GGA-PBEsol predicts that Hf-site As (As_Hf) in monoclinic HfO₂ in P2₁/c, monoclinic (charge state +1) has a shortest As–O interatomic distance of 1.82 angstrom, a spring constant for stretching between arsenic and the closest oxygen atom of 8.8 eV/Å², an As–O distance to the 2nd nearest O atom of 1.85 angstrom, an As–O stretching force constant for the 2nd nearest O atom of 6.1 eV/Å², an As–O distance (3rd nearest O atom) of 1.86 angstrom and an As–O bond-stretching force constant k (3rd closest O atom) of 7.1 eV/Å².